First-principles data

formula; symmetry; method; remark; result
MgFeB₄; Cmmm, no. 65; r²SCAN; -; formation enthalpy -0.21 eV per atom
Y₃NiAl₃Si₂; P6̄2m, no. 189; r²SCAN; -; "real permittivity ε′ at 633 nm 6.5; imaginary permittivity ε″ at 633 nm 18"
MgI₂·2H₂O; C2/m, no. 12; r²SCAN+rVV10; -; theoretical bandgap 4.42 eV
ordered Zr₀.₅Ti₀.₅B₂; P6/mmm, no. 191; r²SCAN; metallic, and in good metals electrons carry most of the heat; "Wiedemann–Franz estimate of κe at T = 300 K 120 W m-1 K-1; bulk/shear modulus ratio 1.00; longitudinal acoustic velocity 10.4 km/s; sound velocity vT (shear mode) 6.84 km/s; Debye velocity 7.49 km/s; characteristic Debye temperature Θ 1057 K; amorphous limit of the lattice thermal conductivity 3.0 W m-1 K-1"